Calculated properties

With r2SCAN, we obtain for Cd-doped CuInSe<sub>2</sub> (10^18 cm⁻³) grown at 450 °C with an anion share of 0.8 and a Cu share of 0.5 a log10 of the holes per cm³ of 20.86, a log10 of the compensating charge per cm³ of 17.69 and a supersaturation of -0.395 eV.